Computed values

BaGaAu4 (P6/mmm, no. 191) / DFT (PBE) (remark: doubtful: it includes the strain energy of another functional's geometry) / energy of mixing from BaGa5 and BaAu5 in the P6/mmm structure: -60.26 meV/atom
BaGa2Au3 (P-3m1, no. 164) / DFT (r2SCAN) (remark: doubtful: the cell and its end members may not have kept one structure) / energy of mixing from BaGa5 and BaAu5 in the P6/mmm structure: -167.9 meV/atom